compound & symmetry & system & theory & remark & result \\
\hline
HfMn$_2$ & P6$_3$/mmc & +1% equibiaxial strain in (11$\bar{2}$0) & PET-MAD-S 1.6 (machine-learned potential) & - & E(ε) − E(0) 1.410 meV atom⁻¹; average in-plane stress (σ$_{xx}$ + σ$_{yy}$)/2 (tensile > 0) 1.792 GPa \\
chromium trioxide & Ama2 & -3.6% (001) biaxial strain, out-of-plane dimension fixed & PBE+D3(BJ) & - & E(ε) − E(0) 9.934 meV atom⁻¹; average in-plane stress (σ$_{xx}$ + σ$_{yy}$)/2 (tensile > 0) -2.842 GPa \\
CdTeMoO$_6$ & P$\bar{4}$2$_1$m & +2.4% equibiaxial strain in (001) & rev-vdW-DF2 & - & E(ε) − E(0) 7.666 meV atom⁻¹; average in-plane stress (σ$_{xx}$ + σ$_{yy}$)/2 (tensile > 0) 3.721 GPa \\
1T-tin diselenide & - & +3% equibiaxial strain in (0001) & r2SCAN+rVV10 & - & E(ε) − E(0) 17.46 meV atom⁻¹; average in-plane stress (σ$_{xx}$ + σ$_{yy}$)/2 (tensile > 0) 3.414 GPa \\
Cd5S4Se & R3m & -1.6% biaxial strain in the (10-10) plane & Stillinger-Weber (force field) & - & E(ε) − E(0) 5.329 meV atom⁻¹; average in-plane stress (σ$_{xx}$ + σ$_{yy}$)/2 (tensile > 0) -2.137 GPa \\
Pb$_6$S$_3$SeTe$_2$ & C2/m & +1% equibiaxial strain in (100) & DFT (PBE) & - & E(ε) − E(0) 1.634 meV atom⁻¹; average in-plane stress (σ$_{xx}$ + σ$_{yy}$)/2 (tensile > 0) 0.854 GPa \\
Ta2O5 & Pbam & +3.6% shear strain between [100] and [010] & PET-OMat-S (machine-learned potential) & - & E(ε) − E(0) 1.357 meV atom⁻¹; shear stress 0.294 GPa \\
Pb$_2$ZrSnO$_6$ & R3m & +1.6% equibiaxial strain in (0001) & DFT-LDA & doubtful & E(ε) − E(0) 5.629 meV atom⁻¹ \\
Na$_2$PO$_8$Cl & P3 & ε_[0001] = +3%, uniaxial & DFT (PBEsol) & - & E(ε) − E(0) 0.675 meV atom⁻¹; uniaxial stress (tension positive) 0.259 GPa \\
Na$_4$AgCl$_5$ & Immm & ε_[010] = -1%, uniaxial & PET-OMat-S (machine-learned potential) & - & E(ε) − E(0) 0.289 meV atom⁻¹; uniaxial stress (tension positive) -0.416 GPa \\
SiGe & Pm & ε_[010] = +1.6%, uniaxial & Tersoff (force field) & - & E(ε) − E(0) 2.475 meV atom⁻¹; uniaxial stress (tension positive) 2.319 GPa \\
B2 LuAu & - & +3% (001) biaxial strain, out-of-plane dimension fixed & r2SCAN meta-GGA & doubtful & E(ε) − E(0) 23.57 meV atom⁻¹ \\
zinc-blende CdTe & F-43m & -1.6% uniaxial strain along [001] & Stillinger-Weber (force field) & - & E(ε) − E(0) 0.889 meV atom⁻¹; uniaxial stress (tension positive) -0.512 GPa \\
InGaAlAs$_3$ & P3m1 & ε_[11$\bar{2}$0] = -0.75%, uniaxial & PBE+D3(BJ) & - & E(ε) − E(0) 0.404 meV atom⁻¹; uniaxial stress (tension positive) -0.703 GPa \\
LuInTa$_2$O$_8$ & P2 & +1.5% equibiaxial strain in (001) & DFT-LDA & - & E(ε) − E(0) 4.750 meV atom⁻¹; average in-plane stress (σ$_{xx}$ + σ$_{yy}$)/2 (tensile > 0) 4.186 GPa \\
Fe3GaO6 & R3 & +0.5% biaxial strain in the (0001) plane & MACE-MPA-0 (machine-learned potential) & - & E(ε) − E(0) 0.480 meV atom⁻¹; average in-plane stress (σ$_{xx}$ + σ$_{yy}$)/2 (tensile > 0) 1.476 GPa \\
Ta$_2$Nb$_4$AsP$_5$ & Cm & ε_[001] = -0.5%, uniaxial & DFT (PBE) & - & E(ε) − E(0) 0.289 meV atom⁻¹; uniaxial stress (tension positive) -1.041 GPa \\
Si$_5$C$_3$ & Pm & ε_[100] = +2%, uniaxial & PET-MAD-S 1.6 (machine-learned potential) & - & E(ε) − E(0) 4.339 meV atom⁻¹; uniaxial stress (tension positive) 5.647 GPa \\
W$_4$Se$_5$Te$_3$ & P3m1 & ε_[1$\bar{1}$00] = -1.5%, uniaxial & PBE+D3(BJ) & - & E(ε) − E(0) 2.858 meV atom⁻¹; uniaxial stress (tension positive) -2.767 GPa \\
WNi & P4/mmm & -3.6% (001) biaxial strain, out-of-plane dimension fixed & PET-OMat-S (machine-learned potential) & - & E(ε) − E(0) 65.26 meV atom⁻¹; average in-plane stress (σ$_{xx}$ + σ$_{yy}$)/2 (tensile > 0) -23.39 GPa \\
Si2CGe & Pmn21 & +1.2% shear strain between [001] and [010] & MACE-MPA-0 (machine-learned potential) & doubtful: it relaxed to a cell whose proportions differ from the given one's by over 8% & E(ε) − E(0) 0.421 meV atom⁻¹; shear stress 0.761 GPa \\
Ti$_4$CoAl$_7$ & Imm2 & -4.5% (001) biaxial strain, out-of-plane dimension fixed & EAM (force field) & - & E(ε) − E(0) 49.79 meV atom⁻¹; average in-plane stress (σ$_{xx}$ + σ$_{yy}$)/2 (tensile > 0) -12.38 GPa \\
Sr2TiNbO6 & P4/mmm & -3% biaxial strain in the (001) plane, other dimensions held & RPBE & - & E(ε) − E(0) 32.94 meV atom⁻¹; average in-plane stress (σ$_{xx}$ + σ$_{yy}$)/2 (tensile > 0) -14.64 GPa \\
Nb$_4$AsP$_3$ & Pmm2 & ε_[010] = -1.5%, uniaxial & SevenNet-l3i5 (machine-learned potential) & - & E(ε) − E(0) 2.352 meV atom⁻¹; uniaxial stress (tension positive) -3.005 GPa \\